First-principles data

low quartz (SiO₂), H–O complex (Hᵢ–Oᵢ), lowest-energy structure taken separately for each charge; HSEsol (remark: the supercell may bias an open shell's anisotropy; not checked against measurements); lowest eigenvalue of the elastic dipole tensor in charge state 0 (positive for lattice expansion) 2.0 eV; median of the three elastic dipole tensor eigenvalues for the defect with charge 0 (positive when the crystal tends to expand) 4.0 eV; elastic dipole tensor, max. principal value (q = 0, > 0 for expansion) 5.7 eV
S adsorbed on clean NiAl(110), coverage 17.3 nm⁻², surface unit cell of 0.92 nm²; r²SCAN+rVV10 (remark: a rebuilt layer, which a real surface needn't reach; r2SCAN+rVV10's magnetism here may be an artefact); initial mean Bader charge of surface Ni later bonded to 1 added S -1.76 e; average Bader charge on surface Ni atoms with 1 added S, after surface modification -1.38 e; mean interatomic distance, prior to modification, along the Ni–Al back bonds that stay intact, for surface Ni binding 1 added S 2.466 Å; mean Ni–Al back-bond length after modification, intact back bonds of surface Ni bonded to 1 added S 2.464 Å
Fe substituting for Mo in free-standing monolayer 2H-MoSe₂; dielectric-dependent range-separated hybrid r²SCAN (remark: such values missed their lab check); trap level Et − Ev (2+/+) -0.08 eV; trap depth Ec − Et (2+/+) 2.52 eV; vacuum-aligned ε(+2/+1) -6.07 eV; trap level Et − Ev (+/0) 0.69 eV; trap depth Ec − Et (+/0) 1.75 eV; vacuum-aligned ε(+1/0) -5.30 eV
CaF₂(111), reaction Ca* + 2 F* + 2 NH3(g) → Ca vacancy + CaF2(NH3)2(g) at a top Ca atom (originally bonded to 7 F), surface unit cell of 1.52 nm²; r²SCAN+rVV10 (remark: not checked against measurements); ΔE_overall per atom removed 4.69 eV
fluorinated m-HfO₂(-111) with 18.3 F/nm², ligand transfer F* + AlCl(CH3)2 → Cl* + AlF(CH3)2, which hands Cl to a top Hf atom (originally bonded to 5 F and 3 O), surface unit cell of 1.31 nm²; RPBE//r²SCAN+rVV10 (remark: r2SCAN+rVV10 missed its lab check on barriers; a lower path may exist; the ligand ends on another atom; the starting site has a lower form; the surface is metastable, as it has a lower form); largest cumulative energy rise from any state to a later one on the reaction and desorption pathway 0.93 eV
Si-terminated NiSi₂(111) surface with one Si atom at 3.0 Å depth replaced by Ag; RPBE on rescaled rev-vdW-DF2 geometries (remark: the same calculation in rev-vdW-DF2 missed its lab check on pure metals); Ag_Si defect formation energy with chemical potentials from solid Ag and solid Si 0.69 eV; energy of the impurity at this site relative to the same kind of site 4.6 Å deep (negative means more stable here) 0.04 eV
fifth transition state in the aqueous oxidation of the Ge-Te bond of GeH2(OH)-TeGeH3 (a cluster model of GeTe) by H2O2, 3 further explicit waters, etchant at 1 mol/L, multistep oxidation; at this point: Ge-O forms, Ge-Te breaks and Te-O breaks; ωB97M-V/SMD//B3LYP-D4; Ge–Te(leaving group) Wiberg bond index 0.74; IAO atomic charge at the Ge centre 0.86 e; IAO charge on the leaving Te 0.81 e; Wiberg bond order of the Ge–O bond being formed 0.35
clean Mo(110) surface, reaction MoO2Cl2 → MoO2Cl2* (between the inhibitors) at a full inhibitor layer of butanal (bound by butanal → C4H7O* + ½ H2; 5.9 per nm²), 10 Pa gas pressure, 1.54 nm² cell; transition-state theory on optB88-vdW//r²SCAN+rVV10 (remark: not checked against measurements; from a constrained structure, not a true saddle; other bonds change too; the adsorbed precursor is ionized, so this holds only at about one per cell; the top may be a constrained point on the way into the layer; with estimated vibrations); log10(r_net / s⁻¹) per site at 250 °C, competing reactions neglected -7.3; log10(r_net / s⁻¹) per site at 400 °C, competing reactions neglected -6.1; log10(r_net / s⁻¹) per site at 550 °C, competing reactions neglected -7.1
MoOCl₃ on Si-terminated Mo₃Si(110); RPBE//rev-vdW-DF2 (remark: the same calculation in rev-vdW-DF2 missed its lab check on binding energies); ΔG of adsorption at 200 °C and a pressure of 10 Pa, harmonic adsorbate model 0.40 eV; ΔG of adsorption at 300 °C and a pressure of 10 Pa, harmonic adsorbate model 0.72 eV; ΔG of adsorption at 400 °C and a pressure of 10 Pa, harmonic adsorbate model 1.03 eV
SiHF₂-SiH₃ + HO₂⁻ reaction in water (Si–Si bond oxidation, silicon cluster model), 3 extra explicit H2O, [etchant] = 1 M, multistep oxidation pathway; LC-ωPBE-D3(BJ)/SMD//B3LYP-D4 (remark: this method missed its lab check; the change with temperature is unreliable; another path, with a much lower barrier, may be taken instead); base-10 logarithm of the per-bond Eyring rate in s⁻¹ at 80 °C and an etchant concentration of 1 mol L⁻¹ 5.1
wurtzite GaN co-doped with Zn (8.33% of cation sites) and Ti (8.33% of cation sites), zero stress, one Ga₄₀Zn₄Ti₄N₄₈ special quasirandom structure (SQS); r²SCAN+rVV10 (remark: not checked against measurements); low-frequency dielectric constant for E ⊥ c, clamped cell 10.43; low-frequency dielectric constant for E ∥ c, clamped cell 12.26
an interstitial O2 molecule in amorphous InGaZnO4 of low density (4.75 g/cm³), at a site beside a void where it rests at charge 0 as a triplet O2 molecule, with O bonded to no metal, and O bonded to no metal; HSE06 (relaxed in HSE06) (remark: a learned potential made the glass; not checked against measurements, and a related check on crystals missed; one site in one model; includes a lasting rearrangement of the glass); trap depth Ec − Et (-/2-) 0.07 eV
WCl₂ on W(110); r²SCAN+rVV10//rev-vdW-DF2 (remark: the same calculation in rev-vdW-DF2 missed its lab check); E_f [reference phases: W(s), HCl(g), H₂(g)] -2.91 eV
interstitial N₂ in amorphous InGaZnO_x (In:Ga:Zn = 5:1:6), at a site beside a void where it rests at charge 0 as an N2 molecule, with N bonded to Zn at 2.42 Å, and N bonded to Zn at 2.31 Å, Fermi level at the conduction band minimum, against N2 gas; HSE (remark: a learned potential made the glass; not checked against measurements; without dispersion; one site in one model); E^f (q = 0) 1.61 eV
aqueous wet-etch step in which two HF together break the Si-O bond of the SiO₂ model Si(OH)₂F-OSi(OH)₃, explicit solvation by 3 extra waters, 1 molar etchant in preassociated form, associative channel; ωB97M-V/SMD//B3LYP-D4 (remark: this method missed its lab check); gas-phase electronic energy term in the Gibbs free energy barrier ΔG‡ at 25 °C -28.5 kJ/mol; continuum solvation component of the Gibbs free energy barrier at 25 °C -4.3 kJ/mol; contribution of the zero-point energy change to the free energy of activation at 25 °C 12.0 kJ/mol; thermal enthalpy term in the activation free energy at 25 °C -5.7 kJ/mol; entropic barrier −TΔS‡ at 25 °C 69.0 kJ/mol
technetium–tellurium neutral-atom pair in isolation, lowest state found, V(r)/(Z_1Z_2e²/4πε_0r); scalar-relativistic r²SCAN (remark: not checked against measurements; r2SCAN's free Tc atom has a configuration that isn't the lowest in CCSD(T)); V(r)/[Z₁Z₂e²/(4πε₀r)] at a separation of 1.1 Å 0.00582; V(r)/[Z₁Z₂e²/(4πε₀r)] at a separation of 1.2 Å 0.00420; V(r)/[Z₁Z₂e²/(4πε₀r)] at a separation of 1.3 Å 0.00301; V(r)/[Z₁Z₂e²/(4πε₀r)] at a separation of 1.4 Å 0.00212; V(r)/[Z₁Z₂e²/(4πε₀r)] at a separation of 1.5 Å 0.00146; V(r)/[Z₁Z₂e²/(4πε₀r)] at a separation of 1.6 Å 0.000958
clean Ru(0001) surface, surface Ru atom (bonded to 9 Ru, and to 2 C and Pt of the adsorbate; 0.2 Å above the adsorbate-free surface's top heavy atom) beside intact adsorbed Pt(MeCp)Me3, areal coverage of 0.99 per square nanometer; r²SCAN+rVV10 (remark: partly dissociated, with a bond stretched by over 18%; at best metastable, as a reacted form is lower); shortest Ru–Ru bond length 2.69 Å; maximum Ru–Ru bond length 2.76 Å; smallest r(Ru–C) to the adsorbed species 2.18 Å; length of the longest ruthenium–carbon bond to the adsorbed species 2.20 Å; substrate–adsorbate bond distance d(Ru–Pt) 2.90 Å
gas-phase reaction Ti(NEtMe)4 + SiH4 → TiH(NEtMe)3 + SiH3(NEtMe); r²SCAN-D4//PBE0-D3(BJ) (remark: not checked against measurements); enthalpy of reaction at 298 K 61.1 kJ/mol
TiSi₂ in Fddd, C54 phase, b < a < c, uniaxial tension along [010], all other stress components relaxed; RPBE (remark: not checked against measurements); engineering tensile strain at peak stress 20 %
gas-phase dissociation WCl5(OiPr)⁺ → WCl4(OiPr) + Cl⁺; ωB97M-V//ωB97X-D3(BJ) (remark: not checked against measurements; the ion is at best metastable); dissociation energy at 0 K 5.48 eV
oxidation of the Si–H bond in the silicon cluster model SiH₂(SiH₃)–H by peracetic acid in water, 3 extra explicit H2O, [etchant] = 1 M, multistep oxidation pathway; ωB97M-V/C-PCM//B3LYP-D4 (remark: this method missed its lab check); Gibbs free energy of activation ΔG‡ at 25 °C for the greatest climb from the reactants or any previously reached minimum 153.9 kJ/mol; base-10 logarithm of the per-bond Eyring rate in s⁻¹ at 25 °C and an etchant concentration of 1 mol L⁻¹ -14.2
Cl(ads) on the Pd (111) facet, Cl areal density 1.7 nm⁻², minimum-energy site; rev-vdW-DF2; wavenumber ν̃ of the lowest of three localised chlorine vibrations in a static lattice 119 cm⁻¹; ν_mid(Cl) (middle of 3 modes, fixed host) 124 cm⁻¹; ν_max(Cl) (highest of 3 modes, fixed host) 216 cm⁻¹
wurtzite ZnO in P6₃mc, N at the O position, spin magnetic moments of 2 and 1 μB in charge states +3 and +2, respectively; DD-r²SCAN (remark: one charge is never the lowest (negative U); from an extrapolated curve; such barriers missed their lab check, and real ones can be far lower); electron capture barrier Eb (classical, CCD, initial charge state q = +3) 0.07 eV
(Ca, Nb) co-doped monoclinic Hf₀.₅Zr₀.₅O₂ (P21/c) with 6.25% Ca and 12.5% Nb on the cation sites, zero stress, one Hf₁₃Zr₁₃Nb₄Ca₂O₆₄ special quasirandom structure (SQS); GGA-PBEsol (remark: not checked against measurements); energy above the polar orthorhombic phase (Pca2_1) -69.7 meV per formula unit